Au2Ag4InSn3 (space group Amm2, #38) by DFT (LDA) (remark: doubtful: it includes the strain energy of another functional's geometry) => ΔE_mix vs. I4mm AuAg2In2 and I4mm AuAg2Sn2 7.381 meV/atom